Computed values

formula	case	method	remark	decadic logarithm of the uptake rate ratio r(Pt(111))/r(SiO2) at 150 °C
bare platinum(111) versus amorphous SiO2, OH coverage 4.1 nm⁻²	initial uptake of tricarbonyl(trimethylenemethane)ruthenium after the inhibitor aniline (100 Pa; a full layer wherever it stays), precursor supplied at 10 Pa	transition-state theory on r2SCAN+rVV10 (no better than guessing on published processes)	this method missed its lab check on sticking probabilities; first steps on ideal surfaces, not a film's selectivity; one patch of a glass that a learned potential made; the reference surface relaxed to a lower form; the slab has a lower form; this approach missed its lab check on selectivity	6.7